Simulation summary

amorphous In<sub>2</sub>O<sub>3</sub>, In atom (bonded to 5 O; 3.38 Å from the defect) at an O vacancy (charge 0; the missing O was bonded to 3 In; nearest metals In at 1.9 Å, In at 2.0 Å, In at 2.3 Å, In at 2.5 Å and In at 3.4 Å)
functional: HSE06 on r²SCAN geometries
remark: such values missed their lab check, which had only other elements; a learned potential made the glass; it may ionize in a larger cell; includes a lasting rearrangement of the glass
quadrupole coupling C_Q of ¹¹⁵In: -218 MHz